Ba₂HfS₄ [I4/mmm], -0.75% biaxial strain parallel to (001) / DFT (PBEsol) / lowest ω_opt(Γ) (< 0 if imaginary): 34.25 cm⁻¹
Mn₂CuGe [P4/mmm] / DFT (PBEsol) / lowest ω_opt(Γ) (< 0 if imaginary): 169.3 cm⁻¹
Al2PSb [Pmc21], +2.4% uniaxial strain along [001] / DFT (PBEsol) / lowest ω_opt(Γ) (< 0 if imaginary): 52.16 cm⁻¹
Sc₃TaN₄ [Cmmm] / PET-OMAD-S (machine-learned potential) / lowest ω_opt(Γ) (< 0 if imaginary): 171.9 cm⁻¹